| crystal | symmetry | system | method | remark | result |
|---|---|---|---|---|---|
| AlAuSiSe₄ | I4̄ | - | HISS | - | computed minimum direct band gap 3.085 eV; hole effective mass mh* harmonically averaged over directions 0.915 m0; Voigt–Reuss–Hill shear modulus 25.36 GPa; VRH Young's modulus 63.75 GPa; c11 64.49 GPa; c12 28.23 GPa |
| ordered Cd₀.₅Zn₀.₅Se₀.₇₅Te₀.₂₅ | C2 | +1% biaxial strain in the (001) plane, other dimensions held | GGA-PBEsol | - | computed minimum direct band gap 0.630 eV |
| SbNS2Cl6 | Immm | at 2 GPa | DD-RSH-CAM | - | computed minimum direct band gap 3.563 eV |
| CH₆N₃O₄Re | P1̄ | at 6 GPa | r2SCAN+D3(BJ) | - | computed minimum direct band gap 3.321 eV |
| TeBr3 | Cm | - | rev-vdW-DF2 | - | computed minimum direct band gap 1.938 eV |
| AgCsO | I4/mmm | on the lattice of CsAuO | HSE | - | computed minimum direct band gap 2.747 eV; Voigt–Reuss–Hill shear modulus 8.74 GPa; VRH Young's modulus 23.33 GPa; c11 40.23 GPa; c12 16.42 GPa; c13 14.85 GPa |
| Cd₄PbSe₅ | Imm2 | -4.5% uniaxial strain along [001] | HSE | - | computed minimum direct band gap 2.208 eV; elastic strain energy 3.805 meV atom⁻¹; σ_uniaxial (tensile > 0) -0.713 GPa |
| ordered BaZr₀.₇₅Ti₀.₂₅O₃ | P4/mmm | at 2 GPa | HSE | - | computed minimum direct band gap 3.411 eV |
| Ba2SrZr3O9 | Pm | on the lattice of Ba2SrTi3O9 | GGA-PBEsol | - | computed minimum direct band gap 3.422 eV |
| ordered Ba₀.₂₅Ca₀.₇₅O | Pm3̄m | on the lattice of SrCa3O4 | SCAN+rVV10 | - | computed minimum direct band gap 2.269 eV |
| ordered Al₀.₆₂₅Ga₀.₃₇₅N | C222 | +1.5% uniaxial strain along [100], other dimensions held | HSE | - | computed minimum direct band gap 3.703 eV; elastic strain energy 3.302 meV atom⁻¹; σ_uniaxial (tensile > 0) 8.441 GPa |
| Ga₃BiN₄ | Pmm2 | - | B3LYP | doubtful | computed minimum direct band gap 1.198 eV |
| MgPb₃Se₄ | I4/mmm | - | HSE | - | computed minimum direct band gap 0.817 eV; 50th-percentile optical transition energy 3.280 eV |
| AlTlZn₂Cl₄ | Cm | on the lattice of Hg2TlAlCl4 | HSE | - | computed minimum direct band gap 1.354 eV |
| K₂BaGeSSe₃ | P1 | - | evGW0@r2SCAN | - | computed minimum direct band gap 4.003 eV |
| arsenic monoselenide | P2₁/c | -2% uniaxial strain along [010] | rev-vdW-DF2 | - | computed minimum direct band gap 1.048 eV |